* CeNiAl [P-62m], compare: mixture: PBEsol against the same mixture energy in PBEsol above the mixture of its competing phases -54 meV per atom
* RbNdBeO3 [P63/mmc], compare: mixture: PBEsol against the same mixture energy in PBEsol above the mixture of its competing phases 88 meV per atom
* Na$_2$Mn$_3$Cl$_8$ [R$\bar{3}$m], compare: mixture: PBEsol against the same mixture energy in PBEsol above the mixture of its competing phases 3 meV per atom
* ordered W$_{0.5}$Mo$_{0.5}$O$_3$ [Pmc2$_1$], compare: mixture: PBEsol against the same mixture energy in PBEsol above the mixture of its competing phases 64 meV per atom
* Ba3Ac2Sb2Se3 [R3m], compare: mixture: PBEsol against the same mixture energy in PBEsol above the mixture of its competing phases 42 meV per atom
* B20 PdAl, compare: mixture: PBEsol against the same mixture energy in PBEsol above the mixture of its competing phases -97 meV per atom
* Cs$_3$SrBr$_5$ [C2/c], compare: mixture: PBEsol against the same mixture relaxed again energy in PBEsol above the mixture of its competing phases -2 meV per atom
* BiGaO$_3$ [Cm], compare: mixture: PBEsol against the same mixture energy in PBEsol above the mixture of its competing phases 11 meV per atom
* SbBO3 [Pna21], compare: mixture: PBEsol against the same mixture energy in PBEsol above the mixture of its competing phases 58 meV per atom
* CsAc$_2$CuSe$_4$ [Cmcm], compare: mixture: PBEsol against the same mixture energy in PBEsol above the mixture of its competing phases 15 meV per atom
* ZnPdF6 [R-3], compare: mixture: PBEsol against the same mixture energy in PBEsol above the mixture of its competing phases -71 meV per atom
* Th$_5$Si$_3$N [P6$_3$/mcm], compare: mixture: PBEsol against the same mixture energy in PBEsol above the mixture of its competing phases 46 meV per atom